Simulation summary

Task: estimate the PBE0-D3(BJ) on r²SCAN+rVV10 geometries result for the reaction La-O + NH3 → La-NH2 + H-O of one molecule with one La-O bond in amorphous La2Si2O7 (at one 2.36 Å bond picked for a low transition state, with the attacked La bonded to 7 O, and the leaving O to 3 La at angles of 109° and 110° to the bond) (remark: not checked against measurements; a learned potential made the glass; other bonds change too; the search is unsure in glasses with a metal).
Answer: pre-reactive complex energy relative to the separated reactants (free molecule and empty glass) -0.03 eV

Task: estimate the r²SCAN+rVV10 result for the reaction Si-O + H2S → Si-SH + H-O of one molecule with one Si-O bond in amorphous SiO2 with one OH group per six Si atoms (Si36O75H6 model) (for one representative 1.59 Å Si–O bond, attacked Si coordinated by 4 O, leaving O by 2 Si, Si–O–Si angle 172°) (remark: not checked against measurements; the glass is a bond-switching model).
Answer: pre-reactive complex energy relative to the separated reactants (free molecule and empty glass) 0.24 eV

Task: estimate the r²SCAN on r²SCAN+rVV10 geometries result for the reaction Zn-O + NH3 → Zn-NH2 + H-O of one molecule with one Zn-O bond in ZnSnO3 (amorphous) (for cleavage of one typical 2.1 Å bond between the Zn under attack (bound to 6 O) and the departing O (bound to 3 Zn and 1 Sn, at 89°, 107° and 148° to that bond)) (remark: not checked against measurements; a learned potential made the glass; other bonds change too; the search is unsure in glasses with a metal; the energy may include a settling of the glass).
Answer: pre-reactive complex energy relative to the separated reactants (free molecule and empty glass) 1.41 eV

Task: estimate the r²SCAN on r²SCAN+rVV10 geometries result for the reaction Si-C + HCl → Si-Cl + H-C of one molecule with one Si-C bond in hydrogenated amorphous silicon carbide (SiC:H) with 42% H (modelled as Si40C44H60) (at one 1.9 Å bond picked for a low transition state, with the attacked Si bonded to 4 C, and the leaving C to 4 Si at angles of 84°, 104° and 136° to the bond) (remark: not checked against measurements; the glass is a bond-switching model).
Answer: pre-reactive complex energy relative to the separated reactants (free molecule and empty glass) 0.13 eV

Task: estimate the r²SCAN on r²SCAN+rVV10 geometries result for the reaction Ta-O + H2S → Ta-SH + H-O of one molecule with one Ta-O bond in amorphous Ta2O5 (at one 1.84 Å bond picked for a low transition state, with the attacked Ta bonded to 6 O, and the leaving O to 2 Ta at an angle of 141° to the bond) (remark: not checked against measurements; a learned potential made the glass; other bonds change too; the search is unsure in glasses with a metal).
Answer: pre-reactive complex energy relative to the separated reactants (free molecule and empty glass) 0.45 eV

Q: What does rev-vdW-DF2 on r²SCAN+rVV10 geometries give for the reaction P-O + HBr → P-Br + H-O of one molecule with one P-O bond in phosphorus-doped oxide (PSG) with 1 P per 8 Si (Si32P4O74 cell) (local environment of one typical 1.55 Å bond: 4 O around the attacked P, 1 P and 1 Si around the departing O, with a 152° bond angle at the latter) (remark: not checked against measurements; the glass is a bond-switching model)?
A: The pre-reactive complex energy relative to the separated reactants (free molecule and empty glass) is 0.10 eV.

Task: estimate the rev-vdW-DF2 on r²SCAN+rVV10 geometries result for the reaction Al-O + H2 → Al-H + H-O of one molecule with one Al-O bond in Al3O3N (amorphous) (one reaction site chosen for its low-lying saddle point, scissile bond 1.74 Å, target Al with a first shell of 3 O and 1 N, leaving O shared by 3 Al at 117° and 126° to the scissile bond) (remark: not checked against measurements; a learned potential made the glass; the search is unsure in glasses with a metal).
Answer: pre-reactive complex energy relative to the separated reactants (free molecule and empty glass) 0.67 eV

Task: estimate the r²SCAN on r²SCAN+rVV10 geometries result for the reaction Si-O + CH3OH → Si-OCH3 + H-O of one molecule with one Si-O bond in carbon-bridged OSG (SiCOH) with bridging CH2:O = 1:3 (model Si32C16O48H32) (for one representative 1.62 Å Si–O bond, attacked Si coordinated by 3 O and 1 C, leaving O by 2 Si, Si–O–Si angle 143°) (remark: not checked against measurements; the glass is a bond-switching model).
Answer: pre-reactive complex energy relative to the separated reactants (free molecule and empty glass) -0.31 eV

Q: What does r²SCAN on r²SCAN+rVV10 geometries give for the reaction W-O + HBr → W-Br + H-O of one molecule with one W-O bond in WO3 (amorphous) (at one 1.7 Å bond picked for a low transition state, with the attacked W bonded to 5 O, and the leaving O to 1 W) (remark: not checked against measurements; a learned potential made the glass; its cells are open ones, with large voids; the search is unsure in glasses with a metal)?
A: The pre-reactive complex energy relative to the separated reactants (free molecule and empty glass) is -0.24 eV.

Task: estimate the r²SCAN+rVV10 result for the reaction Si-O + H2S → Si-SH + H-O of one molecule with one Si-O bond in porous OSG (SiCOH) with CH3/Si = 2/3 (Si27C18O45H54 cell) (one site chosen for a low-lying TS, d(Si–O) = 1.61 Å, ∠Si–O–Si = 146°, 4 O on the attacked Si, 2 Si on the leaving O) (remark: not checked against measurements; the glass is a bond-switching model).
Answer: pre-reactive complex energy relative to the separated reactants (free molecule and empty glass) -0.38 eV

Task: estimate the r²SCAN on r²SCAN+rVV10 geometries result for the reaction Si-C + CH3OH → Si-OCH3 + H-C of one molecule with one Si-C bond in H-containing amorphous SiOCN (11 at.% H, simulated as Si40O40N18C10H14) (single representative site, bond length 1.88 Å, nearest neighbors 2 O, 1 N and 1 C for the attacked Si and 2 H and 2 Si for the leaving C, whose other bonds lie at 106°, 106° and 129° to the breaking bond) (remark: not checked against measurements; the glass is a bond-switching model).
Answer: pre-reactive complex energy relative to the separated reactants (free molecule and empty glass) 0.40 eV

Q: What does rev-vdW-DF2 on r²SCAN+rVV10 geometries give for the reaction Si-O + HBr → Si-Br + H-O of one molecule with one Si-O bond in Hf2Si2O5N2 (amorphous) (at one Si–O–Si linkage of 176°, 1.61 Å breaking bond selected for a low-energy saddle point, target Si bonded to 3 O and 1 N, leaving O to 2 Si) (remark: not checked against measurements; a learned potential made the glass; other bonds change too; the search is unsure in glasses with a metal)?
A: The pre-reactive complex energy relative to the separated reactants (free molecule and empty glass) is 0.64 eV.

Q: What does PBE0-D3(BJ) on r²SCAN+rVV10 geometries give for the reaction Si-O + CH3OH → Si-OCH3 + H-O of one molecule with one Si-O bond in Si2N2O (amorphous) (at one Si–O–Si linkage of 122°, 1.63 Å breaking bond selected for a low-energy saddle point, target Si bonded to 3 O and 1 N, leaving O to 2 Si) (remark: not checked against measurements; a learned potential made the glass)?
A: The pre-reactive complex energy relative to the separated reactants (free molecule and empty glass) is -0.65 eV.

Q: What does r²SCAN on r²SCAN+rVV10 geometries give for the reaction Si-H + NH3 → Si-NH2 + H2 of one molecule with one Si-H bond in hydrogenated amorphous silicon, with 10% H (modelled as H12Si108) (at one 1.5 Å bond picked as typical, with the attacked Si bonded to H at 1.50, Si at 2.35, Si at 2.36 and Si at 2.36 Å, and the leaving H to 1 Si) (remark: not checked against measurements; a learned potential made the glass; some cells of the glass have a lower form)?
A: The pre-reactive complex energy relative to the separated reactants (free molecule and empty glass) is 1.44 eV.

Q: What does r²SCAN on r²SCAN+rVV10 geometries give for the reaction Si-O + NH3 → Si-NH2 + H-O of one molecule with one Si-O bond in amorphous CaMgSi2O6 (at one 1.68 Å bond picked as typical, with the attacked Si bonded to 4 O, and the leaving O to 2 Si and 1 Ca at angles of 89° and 124° to the bond) (remark: not checked against measurements; a learned potential made the glass; other bonds change too; the search is unsure in glasses with a metal; includes a lasting rearrangement of the glass)?
A: The pre-reactive complex energy relative to the separated reactants (free molecule and empty glass) is 1.74 eV.

Q: What does r²SCAN+rVV10 give for the reaction Al-O + H2 → Al-H + H-O of one molecule with one Al-O bond in Al2SiO5 (amorphous) (one representative bond, d(Al–O) = 1.74 Å, forming ∠Al–O–Al = 100° and 129°, attacked Al bound to 4 O, leaving O to 3 Al) (remark: not checked against measurements; a learned potential made the glass; the search is unsure in glasses with a metal)?
A: The pre-reactive complex energy relative to the separated reactants (free molecule and empty glass) is 1.09 eV.

Q: What does rev-vdW-DF2 on r²SCAN+rVV10 geometries give for the reaction Si-O + HCl → Si-Cl + H-O of one molecule with one Si-O bond in x = 1.75 composition of a-SiOₓ modeled by Si40O70 (single bond of length 1.65 Å chosen for a low saddle-point energy, nearest neighbours 3 O and 1 Si for the attacked Si and 2 Si for the leaving O, angle at the latter 146°) (remark: not checked against measurements; the glass is a bond-switching model)?
A: The pre-reactive complex energy relative to the separated reactants (free molecule and empty glass) is -0.43 eV.